Calculated properties

MnPtPd2 (P4/mmm) | SevenNet-l3i5 (machine-learned potential) | C44: 88.75 GPa | Poisson's ratio ν_H in the Hill approximation: 0.322 | polycrystalline longitudinal elastic wave velocity v_l: 4.515 km s⁻¹ | polycrystalline transverse sound velocity: 2.311 km s⁻¹ | θ_D from elastic constants: 311.3 K
Ni4B (R-3m, No. 166) | SevenNet-0 (machine-learned potential) | C44: 26.45 GPa | Poisson's ratio ν_H in the Hill approximation: 0.401 | polycrystalline longitudinal elastic wave velocity v_l: 5.233 km s⁻¹ | polycrystalline transverse sound velocity: 2.132 km s⁻¹ | θ_D from elastic constants: 330.6 K
Ga7P5As2 (I-4m2) | MACE-MPA-0+D3(BJ) (machine-learned potential) | C44: 53.24 GPa | Poisson's ratio ν_H in the Hill approximation: 0.287 | Vickers hardness (empirical model): 6.193 GPa | polycrystalline longitudinal elastic wave velocity v_l: 5.535 km s⁻¹ | polycrystalline transverse sound velocity: 3.023 km s⁻¹ | θ_D from elastic constants: 364.1 K
CuNi2In (I-4m2) | SevenNet-l3i5 (machine-learned potential) | C44: 59.13 GPa | Poisson's ratio ν_H in the Hill approximation: 0.362 | polycrystalline longitudinal elastic wave velocity v_l: 4.551 km s⁻¹ | polycrystalline transverse sound velocity: 2.115 km s⁻¹ | θ_D from elastic constants: 298.7 K
MgCdSe2 (P4/mmm, No. 123) | MACE-MPA-0 (machine-learned potential) | C44: 29.18 GPa | Poisson's ratio ν_H in the Hill approximation: 0.281 | polycrystalline longitudinal elastic wave velocity v_l: 4.389 km s⁻¹ | polycrystalline transverse sound velocity: 2.422 km s⁻¹ | θ_D from elastic constants: 284.9 K
rock-salt NbC (Fm-3m, No. 225) | AM05 | C44: 174.0 GPa | Poisson's ratio ν_H in the Hill approximation: 0.223 | polycrystalline longitudinal elastic wave velocity v_l: 8.775 km s⁻¹ | polycrystalline transverse sound velocity: 5.239 km s⁻¹ | θ_D from elastic constants: 776.1 K; vs measured: C44 = 150 GPa (rock salt, single crystal), Poisson's ratio = 0.21 (fcc), Debye temperature = 761 K (calorimetric, per gram-atom of alloy, low-temperature heat capacity)
NbW2CrN2 (P4mm, No. 99) | MACE-MPA-0 (machine-learned potential) | C44: 91.91 GPa | Poisson's ratio ν_H in the Hill approximation: 0.348 | polycrystalline longitudinal elastic wave velocity v_l: 5.983 km s⁻¹ | polycrystalline transverse sound velocity: 2.886 km s⁻¹ | θ_D from elastic constants: 427.0 K
Sc4BSb2 (I4/mmm, No. 139) | SevenNet-0 (machine-learned potential) | C44: 23.44 GPa | Poisson's ratio ν_H in the Hill approximation: 0.326
Mg5Pd4Fe (P4/mmm, No. 123) | MACE-MPA-0 (machine-learned potential) (remark: doubtful: it relaxed to a cell whose proportions differ from the given one's by over 8%) | C44: 58.73 GPa | Poisson's ratio ν_H in the Hill approximation: 0.335 | polycrystalline longitudinal elastic wave velocity v_l: 4.399 km s⁻¹ | polycrystalline transverse sound velocity: 2.193 km s⁻¹ | θ_D from elastic constants: 291.4 K
LiTiIrSn (F-43m), on the lattice of LiHfIrSn | PBEsol | C44: 76.42 GPa | Poisson's ratio ν_H in the Hill approximation: 0.280 | polycrystalline longitudinal elastic wave velocity v_l: 4.521 km s⁻¹ | polycrystalline transverse sound velocity: 2.498 km s⁻¹ | θ_D from elastic constants: 327.1 K
Mg3HgZn3O7 (R3m, No. 160) | SevenNet-0 (machine-learned potential) | C44: 27.42 GPa | Poisson's ratio ν_H in the Hill approximation: 0.365 | polycrystalline longitudinal elastic wave velocity v_l: 5.482 km s⁻¹ | polycrystalline transverse sound velocity: 2.525 km s⁻¹ | θ_D from elastic constants: 359.6 K
CsKZn2Sb2 (P-3m1, No. 164) | PET-OMat-S (machine-learned potential) | C44: 9.99 GPa | Poisson's ratio ν_H in the Hill approximation: 0.200 | polycrystalline longitudinal elastic wave velocity v_l: 3.246 km s⁻¹ | polycrystalline transverse sound velocity: 1.989 km s⁻¹ | θ_D from elastic constants: 199.8 K
BaMn2PAs (I4mm) | MACE-MPA-0 (machine-learned potential) | C44: 51.84 GPa | Poisson's ratio ν_H in the Hill approximation: 0.261 | polycrystalline longitudinal elastic wave velocity v_l: 4.837 km s⁻¹ | polycrystalline transverse sound velocity: 2.752 km s⁻¹ | θ_D from elastic constants: 338.5 K
Sc5Sb4Te (I4/m, No. 87) | PET-OMat-S (machine-learned potential) | C44: 21.27 GPa | Poisson's ratio ν_H in the Hill approximation: 0.280 | polycrystalline longitudinal elastic wave velocity v_l: 4.474 km s⁻¹ | polycrystalline transverse sound velocity: 2.474 km s⁻¹ | θ_D from elastic constants: 278.7 K
FeCu3Ni3 (I4mm) | PET-OMat-S (machine-learned potential) | C44: 102.1 GPa | Poisson's ratio ν_H in the Hill approximation: 0.320 | polycrystalline longitudinal elastic wave velocity v_l: 5.370 km s⁻¹ | polycrystalline transverse sound velocity: 2.764 km s⁻¹ | θ_D from elastic constants: 410.7 K
MgSr (Pm-3m) | LDA | C44: 22.65 GPa | polycrystalline longitudinal elastic wave velocity v_l: 3.897 km s⁻¹ | polycrystalline transverse sound velocity: 2.261 km s⁻¹ | θ_D from elastic constants: 231.7 K
HfTiSn4Al6 (I-42m) | PET-MAD-S 1.6 (machine-learned potential) | C44: 50.39 GPa | Poisson's ratio ν_H in the Hill approximation: 0.243 | polycrystalline longitudinal elastic wave velocity v_l: 4.958 km s⁻¹ | polycrystalline transverse sound velocity: 2.889 km s⁻¹ | θ_D from elastic constants: 352.6 K
Al2LaSi2 (P4/mmm, No. 123) | PET-OMAD-S (machine-learned potential) | C44: 43.42 GPa | Poisson's ratio ν_H in the Hill approximation: 0.300 | polycrystalline longitudinal elastic wave velocity v_l: 5.579 km s⁻¹ | polycrystalline transverse sound velocity: 2.984 km s⁻¹ | θ_D from elastic constants: 373.7 K
Pd3Pt2Ni3 (R3m, No. 160) | EAM (force field) | C44: 49.88 GPa | Poisson's ratio ν_H in the Hill approximation: 0.365 | polycrystalline longitudinal elastic wave velocity v_l: 4.411 km s⁻¹ | polycrystalline transverse sound velocity: 2.036 km s⁻¹ | θ_D from elastic constants: 287.6 K
ZrCo7 (P-6m2, No. 187), using the TiCo7 cell parameters | MACE-MPA-0 (machine-learned potential) | C44: 66.38 GPa | Poisson's ratio ν_H in the Hill approximation: 0.369 | polycrystalline longitudinal elastic wave velocity v_l: 6.221 km s⁻¹ | polycrystalline transverse sound velocity: 2.833 km s⁻¹ | θ_D from elastic constants: 423.8 K
InGeO3 (P-31m, No. 162) | SevenNet-l3i5 (machine-learned potential) | C44: 24.63 GPa | Poisson's ratio ν_H in the Hill approximation: 0.319 | polycrystalline longitudinal elastic wave velocity v_l: 5.215 km s⁻¹ | polycrystalline transverse sound velocity: 2.688 km s⁻¹ | θ_D from elastic constants: 361.8 K
HfVMoGa4 (I-4m2, No. 119) | PET-OMAD-S (machine-learned potential) | C44: 76.03 GPa | Poisson's ratio ν_H in the Hill approximation: 0.253 | polycrystalline longitudinal elastic wave velocity v_l: 5.240 km s⁻¹ | polycrystalline transverse sound velocity: 3.012 km s⁻¹ | θ_D from elastic constants: 401.5 K
MgCdS2 (P4/mmm, No. 123), using the MgCdSe2 cell parameters | MACE-MPA-0 (machine-learned potential) | C44: 32.41 GPa | Poisson's ratio ν_H in the Hill approximation: 0.253 | polycrystalline longitudinal elastic wave velocity v_l: 4.145 km s⁻¹ | polycrystalline transverse sound velocity: 2.383 km s⁻¹ | θ_D from elastic constants: 279.3 K
MgBi2O6 (P-421m, No. 113) | r2SCAN | C44: 51.90 GPa | Poisson's ratio ν_H in the Hill approximation: 0.309
AlCoNi2C (P4/mmm, No. 123) | PET-OMat-S (machine-learned potential) | C44: 47.78 GPa | Poisson's ratio ν_H in the Hill approximation: 0.347 | polycrystalline longitudinal elastic wave velocity v_l: 6.737 km s⁻¹ | polycrystalline transverse sound velocity: 3.260 km s⁻¹ | θ_D from elastic constants: 496.7 K
CdZrO3 (R-3c, No. 167) | MACE-MPA-0 (machine-learned potential) | C44: 54.90 GPa | Poisson's ratio ν_H in the Hill approximation: 0.338 | polycrystalline longitudinal elastic wave velocity v_l: 6.167 km s⁻¹ | polycrystalline transverse sound velocity: 3.054 km s⁻¹ | θ_D from elastic constants: 428.8 K
Al3MoRu2 (P4/mmm, No. 123), using the Ti3MoRu2 cell parameters | SevenNet-0 (machine-learned potential) | C44: 58.30 GPa | Poisson's ratio ν_H in the Hill approximation: 0.376 | polycrystalline longitudinal elastic wave velocity v_l: 5.014 km s⁻¹ | polycrystalline transverse sound velocity: 2.234 km s⁻¹ | θ_D from elastic constants: 303.7 K
Sc3Ag3ReSe8 (R-3m, No. 166) | PET-OMat-S (machine-learned potential) | C44: 1.10 GPa | Poisson's ratio ν_H in the Hill approximation: 0.421
CoNi4Ru2Si4 (P3m1) | PET-OMat-S (machine-learned potential) | C44: 29.40 GPa | Poisson's ratio ν_H in the Hill approximation: 0.403 | polycrystalline longitudinal elastic wave velocity v_l: 5.916 km s⁻¹ | polycrystalline transverse sound velocity: 2.382 km s⁻¹ | θ_D from elastic constants: 348.8 K
CrAs2 (P-6m2, No. 187) | vdW-DF | C44: 40.65 GPa | Poisson's ratio ν_H in the Hill approximation: 0.277 | polycrystalline longitudinal elastic wave velocity v_l: 4.649 km s⁻¹ | polycrystalline transverse sound velocity: 2.582 km s⁻¹ | θ_D from elastic constants: 321.4 K
β-TeO3 | PBEsol | C44: 164.0 GPa | Poisson's ratio ν_H in the Hill approximation: 0.120 | polycrystalline longitudinal elastic wave velocity v_l: 6.106 km s⁻¹ | polycrystalline transverse sound velocity: 4.013 km s⁻¹ | θ_D from elastic constants: 576.6 K
TaW4Mo4 (I4/mmm, No. 139) | SevenNet-0 (machine-learned potential) | C44: 22.30 GPa | Poisson's ratio ν_H in the Hill approximation: 0.444 | polycrystalline longitudinal elastic wave velocity v_l: 4.498 km s⁻¹ | polycrystalline transverse sound velocity: 1.423 km s⁻¹ | θ_D from elastic constants: 190.2 K